formula & space group & case & method & remark & result \\
\hline
CrNiTe$_2$ & Imm2 & (010) slab, 17.1 Å thin film & DFT (PBEsol) & - & mean density of states in a window of roughly ±0.2 eV centred on E$_F$ 0.704 states/eV per atom; spin polarization P close to the Fermi level 17.19 %; maximum local spin moment 4.026 Bohr magnetons \\
PdZn & - & thin (101)-oriented layer, thickness ~9 Å, Au replacing the outermost Zn atoms & r2SCAN meta-GGA & - & mean density of states in a window of roughly ±0.2 eV centred on E$_F$ 0.267 states/eV per atom \\
Ge$_3$Si$_2$C & Cm & (010) slab, 5.4 Å thin film & DFT (PBE) & - & mean density of states in a window of roughly ±0.2 eV centred on E$_F$ 0.390 states/eV per atom \\
Pd5Cu2 & C2/m & (100) surface, 10.9 Å film & DFT-LDA & - & mean density of states in a window of roughly ±0.2 eV centred on E$_F$ 1.224 states/eV per atom \\
PtPb4 & P4/nbm & (101) surface, 8.9 Å film & DFT (PBEsol) & - & mean density of states in a window of roughly ±0.2 eV centred on E$_F$ 0.541 states/eV per atom \\
cubic YSn$_3$ & - & (111) slab, 8.0 Å thin film & r2SCAN meta-GGA & doubtful & mean density of states in a window of roughly ±0.2 eV centred on E$_F$ 0.424 states/eV per atom \\
monoclinic WP$_2$ & - & - & r2SCAN meta-GGA & - & mean density of states in a window of roughly ±0.2 eV centred on E$_F$ 0.269 states/eV per atom \\
NbW$_2$CN$_2$ & P$\bar{6}$m2 & (11$\bar{2}$0) slab, 4.3 Å thin film & DFT (PBE) & - & mean density of states in a window of roughly ±0.2 eV centred on E$_F$ 0.709 states/eV per atom \\
Nb & Im$\bar{3}$m & (110) slab, 11.7 Å thin film & DFT-LDA & - & mean density of states in a window of roughly ±0.2 eV centred on E$_F$ 1.433 states/eV per atom \\
VNbO$_4$ & P2$_1$/c & (010) slab, 7.1 Å thin film & r2SCAN+D3(BJ) & - & mean density of states in a window of roughly ±0.2 eV centred on E$_F$ 0.284 states/eV per atom; spin polarization P close to the Fermi level 93.76 %; maximum local spin moment 1.538 Bohr magnetons \\
SnGe & R$\bar{3}$m & - & DFT-LDA & - & mean density of states in a window of roughly ±0.2 eV centred on E$_F$ 0.171 states/eV per atom; average band velocity magnitude at E$_F$ 5.365 10⁵ m/s \\
BaCo$_2$As$_2$ & I4/mmm & (101) slab, 7.3 Å thin film & r2SCAN+rVV10 & - & mean density of states in a window of roughly ±0.2 eV centred on E$_F$ 0.582 states/eV per atom; spin polarization P close to the Fermi level -19.01 % \\
Ti$_2$SiTe$_6$ & C2/m & (010) slab, 5.4 Å thin film & revPBE & - & mean density of states in a window of roughly ±0.2 eV centred on E$_F$ 0.879 states/eV per atom \\
Ti$_2$Pd$_3$ & Cmcm & (001) slab, 4.6 Å thin film & r2SCAN meta-GGA & - & mean density of states in a window of roughly ±0.2 eV centred on E$_F$ 0.831 states/eV per atom \\
B1 CdO & - & (001) slab, 16.3 Å thin film & PW91 & - & mean density of states in a window of roughly ±0.2 eV centred on E$_F$ 0.043 states/eV per atom \\
CsCl-type RuSi & Pm$\bar{3}$m & (110) slab, 12.5 Å thin film & DFT-LDA & doubtful & mean density of states in a window of roughly ±0.2 eV centred on E$_F$ 0.344 states/eV per atom \\
PdNiGaAl & P4mm & (110) surface, 4.2 Å film & DFT (PBEsol) & - & mean density of states in a window of roughly ±0.2 eV centred on E$_F$ 0.598 states/eV per atom \\
Fe$_2$PtPd & Pmmm & (110) slab, 8.8 Å thin film & DFT (PBE) & - & mean density of states in a window of roughly ±0.2 eV centred on E$_F$ 0.920 states/eV per atom; spin polarization P close to the Fermi level -61.92 %; maximum local spin moment 3.086 Bohr magnetons \\
IrPtO$_4$ & P$\bar{4}$2$_1$m & (100) slab, 6.9 Å thin film & DFT (PBE) & - & mean density of states in a window of roughly ±0.2 eV centred on E$_F$ 0.833 states/eV per atom \\
Sc$_2$Ni$_2$In & P4/mbm & - & DFT (PBEsol) & doubtful & mean density of states in a window of roughly ±0.2 eV centred on E$_F$ 0.622 states/eV per atom \\
CuZnO$_2$ & P3m1 & (11$\bar{2}$0) slab, 8.0 Å thin film & DFT (PBEsol) & - & mean density of states in a window of roughly ±0.2 eV centred on E$_F$ 0.694 states/eV per atom \\
CaCo2As2 & I4/mmm & (101) surface, 3.7 Å film & DFT-LDA & - & mean density of states in a window of roughly ±0.2 eV centred on E$_F$ 0.759 states/eV per atom; maximum local spin moment 0.000 Bohr magnetons \\
HfZrCO & R3m & (11$\bar{2}$0) slab, 4.9 Å thin film & DFT (PBEsol) & - & mean density of states in a window of roughly ±0.2 eV centred on E$_F$ 0.560 states/eV per atom \\
LaAu & - & (110) film, about 10 Å thick, with Y for the outermost La & DFT (PBEsol) & - & mean density of states in a window of roughly ±0.2 eV centred on E$_F$ 0.809 states/eV per atom \\
TiSe & P6$_3$/mmc & - & DFT (PBE) & - & mean density of states in a window of roughly ±0.2 eV centred on E$_F$ 0.579 states/eV per atom; average band velocity magnitude at E$_F$ 2.681 10⁵ m/s \\
Zr$_2$PdZn & P4/mmm & (110) slab, 7.1 Å thin film & DFT (PBE) & - & mean density of states in a window of roughly ±0.2 eV centred on E$_F$ 1.262 states/eV per atom \\
TiMo2 & Fmmm & (001) surface, 19.7 Å film & DFT (PBEsol) & - & mean density of states in a window of roughly ±0.2 eV centred on E$_F$ 1.034 states/eV per atom \\
rock-salt VC & Fm$\bar{3}$m & - & DFT (PBEsol) & - & mean density of states in a window of roughly ±0.2 eV centred on E$_F$ 0.567 states/eV per atom; average band velocity magnitude at E$_F$ 4.647 10⁵ m/s \\
rhombohedral Sb & - & - & optB86b-vdW & doubtful & mean density of states in a window of roughly ±0.2 eV centred on E$_F$ 0.063 states/eV per atom \\
TiPdZn2 & P4/mmm & (110) surface, 4.2 Å film & DFT (PBE) & - & mean density of states in a window of roughly ±0.2 eV centred on E$_F$ 0.945 states/eV per atom \\
HfZrSe$_4$ & R$\bar{3}$m & (11$\bar{2}$0) slab, 5.0 Å thin film & r2SCAN meta-GGA & doubtful & mean density of states in a window of roughly ±0.2 eV centred on E$_F$ 0.119 states/eV per atom \\
C54 TiSi$_2$ & - & (100) slab, 4.8 Å thin film & WC & - & mean density of states in a window of roughly ±0.2 eV centred on E$_F$ 0.620 states/eV per atom \\